{"formula": "beryllium gallium telluride BeGa2Te4", "sg": "I-4", "case": "(102) surface, against: TiO2", "xc": "band alignment (HSE06, as a correction to r²SCAN+rVV10)", "HSE06 electron barrier height Φe from rutile-phase TiO2 [eV]": 0.92, "HSE06 valence band offset Ev(rutile TiO2) − Ev(material) [eV]": -2.73, "lower of the electron and hole barriers from rutile TiO2 at the HSE06 level [eV]": -2.73}